Simulation summary

V<sub>2</sub>AlC MAX phase (space group P6<sub>3</sub>/mmc), (11-20) biaxial strain, ε = -1.5% by HSE06 => lowest zone-centre optic mode frequency (negative when imaginary) 120.3 1/cm
PdTe<sub>2</sub> (space group P-3m1) by BEEF-vdW => lowest zone-centre optic mode frequency (negative when imaginary) 61.44 1/cm
ZrCu2Ge2 (space group I4/mmm) by r2SCAN => lowest zone-centre optic mode frequency (negative when imaginary) 76.84 1/cm
beta1-Cu<sub>3</sub>Al (space group Fm-3m), under uniaxial strain of +2% in the [001] direction by PET-OMAD-S (machine-learned potential) => lowest zone-centre optic mode frequency (negative when imaginary) 150.9 1/cm
Mg<sub>4</sub>HgZnTe<sub>6</sub> (space group P3m1), at the lattice parameters of Cd<sub>4</sub>HgZnTe<sub>6</sub> by PBEsol => lowest zone-centre optic mode frequency (negative when imaginary) 17.47 1/cm
SrPd2In (space group P63/mmc), -1% uniaxial strain along [11-20] by PBEsol => lowest zone-centre optic mode frequency (negative when imaginary) 38.36 1/cm
Ca<sub>2</sub>N<sub>2</sub>S (space group C2/c), +1.6% [010] uniaxial strain, lateral dimensions fixed by PBEsol => lowest zone-centre optic mode frequency (negative when imaginary) 91.39 1/cm
Cu<sub>2</sub>GaAl<sub>2</sub> (space group P-3m1) by PBEsol => lowest zone-centre optic mode frequency (negative when imaginary) 112.6 1/cm, phonon-limited basal-plane resistivity at 300 K 7.813 μΩ-cm, ρ<sub>ph</sub>(300 K) along c 12.61 μΩ-cm, electron-phonon coupling strength λ 0.356, average distance an electron travels between collisions at 300 K 13.27 nm
CsNa<sub>2</sub>YCl<sub>6</sub> (space group R3) by r2SCAN+D3(BJ)-ATM => lowest zone-centre optic mode frequency (negative when imaginary) 40.39 1/cm, ⟨ε<sub>∞</sub>⟩ 2.574, n<sub>avg</sub> (long-wavelength limit, mean over directions) 1.604, optical birefringence (extraordinary minus ordinary) -0.007
RbK5P2 (space group P3m1), biaxially strained by -1.5% in the (0001) plane by r2SCAN => lowest zone-centre optic mode frequency (negative when imaginary) 53.25 1/cm
VSbO<sub>5</sub> (space group C2/c) by HISS => lowest zone-centre optic mode frequency (negative when imaginary) 41.84 1/cm
GeAs2Te4 (space group R-3m), +2.4% biaxial strain in the (0001) plane by r2SCAN+rVV10 => lowest zone-centre optic mode frequency (negative when imaginary) -87.54 1/cm
Al<sub>4</sub>PAs<sub>3</sub> (space group P-4m2) by PET-OMat-S (machine-learned potential) => lowest zone-centre optic mode frequency (negative when imaginary) 82.49 1/cm, average κ<sub>L</sub> at 300 K 45.88 W/(m K), κ<sub>ph</sub>(300 K) perpendicular to the c axis 50.18 W/(m K), κ<sub>L</sub> along the c axis at 300 K 37.28 W/(m K), orientation-averaged phonon thermal conductivity at 300 K for isotopically pure material 45.88 W/(m K)
SnSi<sub>3</sub> (space group Cm) by r2SCAN => lowest zone-centre optic mode frequency (negative when imaginary) 61.51 1/cm
MgCdSeS (space group Pmm2) by PET-OMAD-S (machine-learned potential) => lowest zone-centre optic mode frequency (negative when imaginary) 35.97 1/cm
KLi<sub>2</sub>P (space group R3m) by PET-OMat-S+D3(BJ) (machine-learned potential) => lowest zone-centre optic mode frequency (negative when imaginary) 72.42 1/cm, average κ<sub>L</sub> at 300 K 3.004 W/(m K), κ<sub>ph</sub>(300 K) perpendicular to the c axis 3.523 W/(m K), κ<sub>L</sub> along the c axis at 300 K 1.964 W/(m K), orientation-averaged phonon thermal conductivity at 300 K for isotopically pure material 3.058 W/(m K)